Task: estimate the GGA-PBE result for tetragonal Dy-Sc-Fe compound Dy2ScFe2 (P4/mbm, no. 127).
Answer: cell volume per atom 21.1 Å^3/atom

Q: What does GGA-PBEsol give for tetragonal CaNi2O4 (calcium nickel oxide) (I41/a, no. 88) (biaxially strained by +3.6% in the (001) plane)?
A: The cell volume per atom is 11.2 Å^3/atom.